We ran optB88-vdW//rev-vdW-DF2 on the reaction ScBr3* + H* → ScBr2* + HBr* on Sc/Si-terminated ScSi(010) (axes c < a < b) (remark: this method puts whole depositions too far uphill) and found that its reaction energy (each species adsorbed separately) is 3.23 eV.